4H-SiC (space group P6₃mc), +3.6% shear deformation between [1-100] and [0001] | DFT-HSE06 | average electron effective mass 0.34 mₑ [measured: unstrained SiC (4H, P63mc): electron mass 0.4 m_e (per valley with 3 valleys, used for Richardson constant on (0001))]
La2SiO5 (space group C2/c), -1.5% biaxial strain in the (001) plane | DFT-HSE06 | average electron effective mass 0.69 mₑ
CO2-III (space group Cmce), -1.2% uniaxial strain along [100] | HSE06+D3 | average electron effective mass 0.71 mₑ
monoclinic PbN₃Br (space group P2₁/m) | DFT (LDA) (remark: doubtful) | average electron effective mass 1.07 mₑ
tetragonal ZnSe (space group P4₂/mnm), +1.5% (100) biaxial strain | DFT-r2SCAN | average electron effective mass 0.14 mₑ [measured: unstrained ZnSe (cubic, F-43m): electron mass 0.17 m_e]
monoclinic ordered Al₁.₅Ga₀.₅Se₃ (space group Cm), +3% (001) biaxial strain | DFT-r2SCAN (remark: doubtful) | average electron effective mass 0.45 mₑ
tetragonal Na₂LiSbTe₄ (space group I-4) | DFT-r2SCAN (remark: doubtful: it relaxed to a cell whose proportions differ from the given one's by over 8%) | average electron effective mass 0.84 mₑ
orthorhombic LiCuZnHfS₄ (space group P222), ε_[010] = -1%, uniaxial | DFT-PBEsol | average electron effective mass 0.49 mₑ
monoclinic C₅FeO₅ (space group C2/c), +1.2% (100) biaxial strain | r²SCAN+rVV10 | average electron effective mass 3.84 mₑ
tetragonal K₂SrTa₂O₇ (space group I4/mmm) | DFT-PBEsol | average electron effective mass 0.43 mₑ
Cs2Rb2AgAuP2 (space group C2), +3.6% shear strain between [010] and [100] | TASK | average electron effective mass 0.51 mₑ
hexagonal ZnIn₂S₄ (space group P-3m1) | rev-vdW-DF2 (remark: doubtful: the gap is so narrow that the bands may be inverted) | average electron effective mass 0.14 mₑ